Task: estimate the BEEF-vdW result for a (010) film of FeCoSi (about 7 Å thick, with Hf for the outermost Co).
Answer: net spin moment 0.54 Bohr magnetons per atom

Task: estimate the HSE06 result for YScNi2Zn (space group Imm2).
Answer: density of states within about 0.2 eV of the Fermi energy 0.477 states/eV per atom

Q: What does PET-MAD-S 1.6 (machine-learned potential) give for the (11-20) surface of Ge3SeTe2 (space group P3m1) (8.2 Å film)?
A: The γ_surf is 0.26 J/m².

Q: What does r²SCAN+rVV10 give for a Fe₄Ni(0001) slab (space group #166) (d_slab = 10.0 Å)?
A: The calculated Eg is 0.00 eV.

Q: What does r2SCAN give for Sr substituting for Ba in Ba2IrCuO6 (space group I4/m) (1 in 6) (remark: not the ground state)?
A: The unit-cell parameter a is 5.518 Å, the unit cell dimension c is 8.646 Å, the mean distance between the dopant and its 12 nearest neighbours is 2.832 Å and the ΔV_atom/V_atom is -0.927 %.

Task: estimate the PBEsol result for La₄NiPt₃Sn₂ (space group #8).
Answer: density of states within about 0.4 eV of the Fermi energy 0.648 states/eV per atom and E_mix (ref. La₂Ni₂Sn and La₂Pt₂Sn, both Cmmm) -6.497 meV per atom

Q: What does rVV10 give for a two-dimensional crystal of HPbOI (space group #12) (3-layer slab)?
A: The calculated direct gap Eg,dir is 2.056 eV.

Task: estimate the r²SCAN+SOC result for an Y₃C₂(112̄0) slab (space group #166) (d_slab = 5.4 Å).
Answer: γ_surf 1.60 J/m²

Task: estimate the HSEsol result for Na₄Lu₄SeS₇ (space group #160).
Answer: calculated Eg 3.07 eV

Task: estimate the SG4 result for a Pd₈Au₃(001) slab (space group #12) (d_slab = 9.7 Å).
Answer: density of states within about 0.2 eV of the Fermi energy 1.677 states/eV per atom

Q: What does optPBE-vdW give for the neutral V_Cu defect in BaCu (space group #166) (supercell of 28 atoms, under barium-rich conditions) (remark: doubtful: it includes the strain energy of another functional's geometry)?
A: The E_form is 0.34 eV.

Task: estimate the PBEsol result for the Mg_Na defect (site 1 of 2) in Na₃TaS₄ (space group #121) (substitution level 1/15) (remark: doubtful: the moment doesn't fit the electron count, so bands are partly filled on this k-mesh).
Answer: total spin moment per cell 0.502 μB and maximum spin magnetic moment on a single atom 0.059 μB

Task: estimate the HSE06 result for the (110) surface of TiRu5Al4 (space group P4/mmm) (4.2 Å film).
Answer: calculated Eg 0.00 eV

Task: estimate the MS2 result for ZnCuSn₂O₆ (space group #146) (remark: doubtful: it includes the strain energy of another functional's geometry).
Answer: ΔHf -1.35 eV/atom

Task: estimate the PBEsol result for the (11-20) surface of Au2AgCuIn (space group R3m) (5.9 Å film).
Answer: calculated Eg 0.00 eV

Task: estimate the MACE-MPA-0 (machine-learned potential) result for Mg₆Ir₂Ag (space group #164) (remark: without LO-TO splitting).
Answer: highest-frequency Γ mode without LO–TO splitting 312 1/cm